{"compound": "LaSb5O12", "space_group": "R-3m", "system": "(01-12) surface, ending in SbO3 over O, from the bulk band edges", "method": "DFT (r2SCAN)", "ionisation energy [eV]": 7.11}
{"compound": "Ca3SbBO3", "space_group": "No. 194", "system": "O on the Sb site, at the defect's most favorable μ limit", "method": "r2SCAN with HSE06 band edges", "E_form (EF at midgap) [eV]": 3.42}
{"compound": "calcium bismuth vanadium oxide Ca2BiVO6", "space_group": "No. 36", "system": "F atom occupying an O lattice site, Wyck. 8b, frac. coords. 0.15 0.5 0.75", "method": "hybrid DFT (HSE06)", "remark": "further charges may be stable", "trap level Et − Ev (0/+) [eV]": 3.04, "trap depth Ec − Et (0/+) [eV]": 1.16}
{"compound": "neodymium erbium sulfide NdEr3S6", "space_group": "No. 11", "system": "native Er interstitial, at the defect's most favorable μ limit", "method": "r2SCAN with HSE06 band edges", "remark": "further charges may be stable", "E_form at the VBM (q = +3) [eV]": -2.76}